With DFT (r2SCAN), we obtain for Ba3In2Ga4 (P3m1) a nearest-neighbour Ga–Ga distance of 2.66 Å, a d_NN(In–Ga) of 2.66 Å, a nearest-neighbour In–In distance of 2.70 Å and a d_NN(Ba–Ga) of 3.60 Å.
With DFT (r2SCAN), we obtain for Sc2RuZn3 (P63/mmc) a mean atomic volume of 16.2 Å³/atom.
With DFT (r2SCAN), we obtain for BaTl2 (P63/mmc) a mean Bader basin volume V_Bader of Ba of 29.9 Å^3 and a mean Bader basin volume V_Bader of Tl of 37.0 Å^3.
With DFT (r2SCAN), we obtain for YbFeB4 (Pbam) an average partial charge on ytterbium by Bader partitioning of 1.52 e, an average partial charge on iron by Bader partitioning of 0.49 e and an average partial charge on boron by Bader partitioning of -0.50 e.
With r2SCAN+U, we obtain for BaPuV2O8 (C2/m) a magnetization of 0.23 T.
With DFT (r2SCAN), we obtain for Hf4CuInC2 (P-6m2) a λ_dip (reflectance) of 540 nm and a reflectance at the dip of 37 %.
Calculations on C12H14N2O2S2 (P-1) with hybrid DFT (HSE06) yield a theoretical VBM–CBM gap of 3.70 eV.
With DFT (r2SCAN), we obtain for Ni2RuZn (P4/mmm) a bulk modulus B_0 of 206 GPa.
Calculations on Na3BeO3 (P21/c) with r2SCAN shifted to the HSE06 gap yield a static refractive index n(0) of 1.78, a high-frequency dielectric constant ε_∞ of 3.16, a n(589 nm) of 2.04, a birefringence in the long-wavelength limit of 0.441, a birefringence at 589 nm of 0.768 and a lowest photon energy with direct absorption coefficient α_dir ≥ 1 μm⁻¹ of 2.32 eV.
Calculations on Cu2FeIrO4 (P-3m1) with hybrid DFT (HSE06) yield a max. abs. magnetic moment per Fe atom (within atomic spheres) of 4.07 μB.
Calculations on Mg2NiIn8 (P4/mmm) with DFT (r2SCAN) yield a mean Bader basin volume V_Bader of Mg of 8.2 Å^3, a mean Bader basin volume V_Bader of Ni of 16.0 Å^3 and a mean Bader basin volume V_Bader of In of 27.3 Å^3.
With hybrid DFT (HSE06), we obtain for W2(HPO4)3(PO4) (P1) a theoretical VBM–CBM gap of 1.31 eV.
With r2SCAN+U, we obtain for AcCuPuO6 (C2) a magnetic moment of 0.00 μ_B/atom.
Calculations on Sc5Ag3 (P63/mcm) with DFT (r2SCAN) yield a Sc 3d partial density of states at the Fermi level per eV per Sc atom of 1.56 and an Ag 4d partial density of states at the Fermi level per eV per Ag atom of 0.057.
With r2SCAN+rVV10, we obtain for Cs2NaCrAs2 (Ibam) a magnetic moment of 0.50 μ_B/atom.
With r2SCAN+U+rVV10, we obtain for MnPaBr6 (R-3) a heat of formation of -1.49 eV atom⁻¹.